{"formula": "NiTlSe", "sg": "C2/m", "xc": "r2SCAN+rVV10", "heat of formation [eV atom⁻¹]": -0.24}
{"formula": "Cs2FeF5", "sg": "P4/mmm", "xc": "HSE06", "remark": "doubtful: it includes the strain energy of another functional's geometry", "heat of formation [eV atom⁻¹]": -2.85}